First-principles data

When Ba2UCoO6 (space group Fm-3m) is calculated with DFT-PBEsol, the bulk modulus is 130 GPa. When Fe6GaCd (space group P4/mmm) (on the lattice of Fe6GaIn) is calculated with DFT-HSE06 (remark: doubtful: it relaxed to a cell whose proportions differ from the given one's by over 8%), the bulk modulus is 111 GPa. When CaLaSe2 (space group P4/mmm) is calculated with DFT-PBEsol, the bulk modulus is 65 GPa. We ran rVV10 on Mn2GeCl6 (space group C2/m) and found that its bulk modulus is 24 GPa.